When amorphous Hf61Zr21La18 oxide is calculated with r2SCAN with HSE06's shift (remark: a learned potential made the glass), the calculated Tauc gap is 5.360 eV and the index of refraction at 633 nm is 2.101. We ran r2SCAN with HSE06's shift on Al0.76Hf0.17Si0.07O1.43N0.12 glass (remark: a learned potential made the glass) and found that its calculated Tauc gap is 5.368 eV and its index of refraction at 633 nm is 1.801. We ran r2SCAN with HSE06's shift on Nb2O5-ZrO2-TiO2-HfO2 glass (40.8 mol% Nb2O5, 9.9 mol% TiO2 and 7 mol% HfO2, balance ZrO2) (remark: a learned potential made the glass) and found that its calculated Tauc gap is 4.239 eV and its index of refraction at 633 nm is 2.222. When amorphous Bi40Nb19Te41 oxide is calculated with r2SCAN with HSE06's shift (remark: a learned potential made the glass), the calculated Tauc gap is 3.378 eV and the index of refraction at 633 nm is 2.245. We ran r2SCAN with HSE06's shift on Te51Se37Ge12 glass (remark: a learned potential made the glass; this method failed a lab check: Tauc gap, between like materials) and found that its calculated Tauc gap is 0.844 eV. We ran r2SCAN with HSE06's shift on Sb50Te34As16 glass (remark: a learned potential made the glass; this method failed a lab check: Tauc gap, between like materials) and found that its calculated Tauc gap is 0.343 eV. When TiO2-SiO2-WO3 glass (13 mol% SiO2 and 12 mol% WO3, balance TiO2) is calculated with r2SCAN with HSE06's shift (remark: a learned potential made the glass), the calculated Tauc gap is 4.097 eV and the index of refraction at 633 nm is 2.175. When Al2O3-TiO2 glass (29.1 mol% TiO2, balance Al2O3) is calculated with r2SCAN with HSE06's shift (remark: a learned potential made the glass), the calculated Tauc gap is 4.389 eV and the index of refraction at 633 nm is 1.815.